- hexagonal InTaSe₂ in P6̄m2, (112̄0)-oriented surface, film thickness 5.1 Å: PBE workfunction 4.25 eV
- cubic Co₂Ta₄N in Fd3̄m, copper incorporated on the cobalt sublattice (Cu(Co)), substituted fraction x = 1/8: PBE DOS within ~0.4 eV of E_F 0.895 states/eV per atom, spin polarisation near the Fermi level -16.11 %, total spin moment per cell 7.058 μB, maximum atom-resolved spin moment 0.793 μB
- TaNbP4 in Cm, (010) surface, 9.9 Å film: PET-OMat-S (machine-learned potential) surface energy per unit area 1.68 J/m²
- orthorhombic germanium(II) telluride in Ibam, freestanding sheet, 1L: rev-vdW-DF2 average nearest-neighbor distance 2.767 Å, vertical height h between the lowest and highest atoms 3.517 Å, lattice parameter a 4.010 Å, unit-cell parameter b 10.42 Å
- tetragonal NbTaK₂O₆ in I4mm: PBE (remark: doubtful: it includes the strain energy of another functional's geometry) ΔE_mix vs. P4mm KNbO₃ and P4mm KTaO₃ 3.287 meV/atom
- PbCl2-type calcium difluoride: PET-MAD-S 1.6+D3(BJ) (machine-learned potential) enthalpy of formation -4.28 eV/atom; vs measured: CaF2 (fluorite, Fm-3m): formation enthalpy = -1228 kJ/mol (298.15 K)
- MgCdSSe in P3m1, (11-20) surface, 8.3 Å film: r2SCAN electron affinity 3.72 eV
- rhombohedral GeBi₂Te₄ in R3m, neutral germanium-site vacancy (V(Ge)), supercell size: 28 atoms: r²SCAN+rVV10 calculated widest DOS gap near the Fermi level E_F 0.454 eV, calculated HOMO-LUMO gap 0.000 eV; vs measured: undoped GeBi2Te4 (trigonal, R-3m): band gap = 0.19 eV
- cubic CoMn in Pm3̄m, (110)-oriented surface, film thickness 6.0 Å: PBEsol workfunction 4.84 eV
- GaAlO3 in R-3, (0001) surface, 13.4 Å film: HSE06@PBE ionization energy 7.89 eV
- trigonal ordered Ga₀.₅Al₀.₅As in P3m1, neutral hydrogen interstitial defect (Hᵢ), supercell size: 36 atoms: PBEsol largest displacement of a host atom 0.509 Å
- Mg2ZnO3 in Immm, (001) surface, 9.1 Å film: LDA calculated direct band gap 1.121 eV
- trigonal ordered Mg₀.₅Zn₀.₅O in P3m1, (112̄0)-oriented surface, film thickness 6.6 Å: HSE06@PBE electron affinity 3.39 eV
- orthorhombic Si₂CGe in Pmn2₁, (100)-oriented surface, film thickness 10.2 Å: LDA electron affinity 4.68 eV
- tetragonal Ta₂HfC₃ in I4/mmm, (110)-oriented surface, film thickness 9.0 Å: PBEsol DOS within ~0.2 eV of E_F 0.217 states/eV per atom
- InGaTe2 in P-6m2, neutral In-on-Te antisite (next to 3 Ga), 32-atom cell, from the pure elements: MACE-MPA-0+D3(BJ) (machine-learned potential) E_form 1.52 eV